Computed values

According to rev-vdW-DF2, the Ir(C2H4)2(acetylacetonato) complex on Ir(111) pre-dosed with 5.6 NH per nm² (1.61 nm² cell, acac: acetylacetonate) (remark: the layer has a lower arrangement that the search missed; the search may have missed a lower arrangement of the layer) has a longest C-O bond length within the adsorbate of 1.44 Å.